DFT results

At the HSE06+D3 level, SbAs3Se6 in P2_1/m (uniaxial [100] strain of -0.8%) shows a V/N of 25 Å³/atom.